DFT results

crystal & symmetry & functional & G-modulus [GPa] & Young's modulus (Y) [GPa] \\
\hline
ordered In₀.₇₅Ga₀.₂₅Se & P3m1 & r2SCAN & 12 & 29 \\